Calculated properties

Calculations on monoclinic Ta2MoO7 (No. 8) with r2SCAN+U (remark: the magnetic order is undecided) yield a magnetization M of 0.07 Bohr magnetons per atom.

With r2SCAN+rVV10, we obtain for monoclinic TiRu2P3 (No. 12) an E_f of -0.72 eV atom⁻¹.